First-principles data

Q: What does r2SCAN+rVV10 give for the (001) surface of BaSn(PO4)2 in C2/m?
A: The surface energy σ is 0.92 J/m2.

Task: estimate the DFT-r2SCAN result for the orthorhombic PrIrIn$_2$ (170) surface in Cmcm, #63.
Answer: surface energy σ 0.99 J/m2

Task: estimate the r2SCAN+U result for the (10-1) surface of SrFe2(SeO3)4 in P2/m (remark: may be polar).
Answer: surface energy σ 0.60 J/m2

Task: estimate the DFT-r2SCAN result for the trigonal Nb$_4$W$_2$Mo$_3$ (11$\bar{2}$0) surface in P$\bar{3}$m1, #164.
Answer: surface energy σ 2.86 J/m2

Q: What does r2SCAN+U give for the pseudobrookite ferric titanate (011) surface (remark: may be polar)?
A: The surface energy σ is 1.23 J/m2.

Q: What does DFT-r2SCAN give for the orthorhombic Sr$_3$Pt$_4$Cd$_7$ (011) surface in Immm, #71?
A: The surface energy σ is 0.66 J/m2.

Task: estimate the DFT-r2SCAN result for the orthorhombic La$_2$TiO$_5$ (110) surface.
Answer: surface energy σ 0.79 J/m2

Task: estimate the DFT-r2SCAN result for the orthorhombic SrPtIn (101) surface in Pnma, #62.
Answer: surface energy σ 0.69 J/m2

Task: estimate the r2SCAN+rVV10 result for the monoclinic Tb$_5$S$_7$ (20$\bar{3}$) surface in C2/m, #12.
Answer: surface energy σ 0.95 J/m2

Task: estimate the r2SCAN+rVV10 result for the tetragonal Zn$_2$TeSe (110) surface in P$\bar{4}$m2, #115.
Answer: surface energy σ 0.59 J/m2

Task: estimate the r2SCAN+rVV10 result for the monoclinic Mg$_2$Ge$_2$As$_3$P (101) surface in C2, #5.
Answer: surface energy σ 0.84 J/m2

Q: What does DFT-r2SCAN give for the triclinic YMoN$_2$ (12$\bar{1}$) surface in P$\bar{1}$, #2?
A: The surface energy σ is 1.16 J/m2.